[DFT-HSE06] Ga₂LaSc₂ [I4/mmm], (100) face, 4.4 Å thick film (remark: doubtful: it includes the strain energy of another functional's geometry): γ_surf = 1.2 J m⁻²
[MACE-MPA-0 (machine-learned potential)] F₂O₄Pb₂S [C2/c], (001) face, 12.3 Å thick film: γ_surf = 0.3 J m⁻²
[DFT-HSE06] AsInS₃ [Immm] (remark: doubtful: two programs disagree under PBEsol): computed VBM–CBM gap = 1.9 eV
[DFT-PBEsol] Pd₃Pt₁₂V [P4/mmm], substitutional Au impurity at the Pt site (site 3 of 5), 4.17% Au doping: density of electronic states g(E) within roughly 0.4 eV on either side of the Fermi level = 1.346 states/eV per atom
[vdW-DF2] CN₂Ni [Cmcm]: largest local spin magnetic moment μ_spin = 1.174 μB
[OFR2] Cd₂Hg₂SSe₃ [Pm], neutral Cd vacancy (next to 1 S and 3 Se), vs. pure elements, 32 atoms/cell (remark: doubtful: it includes the strain energy of another functional's geometry): energy of formation = 3.3 eV
[PBEsol+DMFT] Fe11Si5 [Pm-3m], Sn substituting for Fe (next to 8 Fe), 9.09% Sn: max. long-lived d moment (PM state) = 2.429 μB, instantaneous d-shell moment (maximum over sites) = 2.669 μB
[vdW-DF2] BiNY₂ [P4/nmm]: density of electronic states g(E) within roughly 0.4 eV on either side of the Fermi level = 0.122 states/eV per atom
[DFT-PBEsol] CrNiGe [Cmcm], neutral Ge vacancy, 24-atom cell: density of electronic states g(E) within roughly 0.4 eV on either side of the Fermi level = 0.605 states/eV per atom, net magnetic moment of the simulation cell (spin only) = 0.000 μB, largest local spin magnetic moment μ_spin = 2.585 μB
[DFT-r2SCAN] AsFrSn [P6₃mc], (101̄0) face, 14.6 Å thick film: average distance from each atom to its closest neighbor = 3.013 Å, vertical distance between the film's topmost and bottommost nuclei = 14.64 Å, shortest interatomic distance = 2.661 Å
[HISS] Nb4V2C3 [P31m], (10-10) surface, 9.1 Å film: density of electronic states g(E) within roughly 0.2 eV on either side of the Fermi level = 0.354 states/eV per atom
[DFT-HSE06] CrMoN₂NbW [P4mm]: computed VBM–CBM gap = 0.0 eV
[PET-MAD-S 1.6+D3(BJ) (machine-learned potential)] Al₃GaP₄S₁₂Se₄ [P1]: V/N = 23 Å³/atom
[DFT-PBEsol] IO₂PbSb, slab model of the (110) surface, ≈11-Å-thick layer with the outermost I substituted by Br, indices in the ordered crystal's lattice basis: average distance from each atom to its closest neighbor = 2.269 Å, geometric thickness (center to center of the outermost atoms) = 10.35 Å, distance from a substituted site to the nearest host atom in the film = 2.800 Å
[DFT-PBEsol] Ge₂SiSn [P4̄m2], substitutional B impurity at the Si site (site 2 of 2), sublattice concentration 1/6: substitution energy E_sub = 1.0 eV
[AM05] CoNbP [P31m], neutral Nb vacancy, simulation box of 27 atoms: density of electronic states g(E) within roughly 0.4 eV on either side of the Fermi level = 0.796 states/eV per atom